First-principles data

1. cubic CuPtMo6 (Pm-3, No. 200): LDA volume 14 Å³/atom
2. rhombohedral Sn3Bi2Sb6 (R3m, No. 160): r2SCAN enthalpy of formation 0.0 eV per atom
3. orthorhombic AlGa3PAs3 (Pmm2, No. 25), +1% (001) biaxial strain: r2SCAN volume 22 Å³/atom
4. orthorhombic Sn2CuAu2Ni (Immm, No. 71), at 8 GPa: PBEsol (remark: without LO-TO splitting) highest optical phonon frequency at Γ 217 cm-1
5. monoclinic TiZrMg2O6 (C2/m, No. 12): PBEsol aggregate shear-wave velocity VS 4.521 km s⁻¹, θD^el 677.7 K
6. Si5C (P-6m2): r2SCAN volume 17 Å³/atom
7. cubic InBa3O (Pm-3m, No. 221): r2SCAN DOS near EF (about ±0.2 eV) 0.940 states/eV per atom, isotropically averaged Drude plasma energy 3.205 eV, orientationally averaged ρλ figure of merit 16.64 10⁻¹⁶ Ω m²
8. tetragonal Ga2PdCaGe (I4mm, No. 107): r2SCAN ρ × λ parallel to the c axis 19.17 10⁻¹⁶ Ω m²
9. monoclinic PbP (C2/m, No. 12): rVV10 DOS near EF (about ±0.4 eV) 0.473 states/eV per atom
10. monoclinic Au2SrBa3O4I2 (Cm, No. 8): DD-r2SCANH+SOC theoretical minimum direct band gap 4.267 eV
11. tetragonal GaInLi2Se4 (I-4, No. 82), at 4.5 GPa: r2SCAN volume change -9.395 %
12. tetragonal AgIrY2C (P4/mmm, No. 123): r2SCAN+SOC enthalpy of formation -0.7 eV per atom